First-principles data

GaAl2Sb3 (P3m1), neutral Sb vacancy (next to 4 Al), 24-atom cell by DFT (PBEsol) => average nearest-neighbor outward relaxation at the defect site -0.340 Å, maximum displacement of a host atom from its unrelaxed position 0.726 Å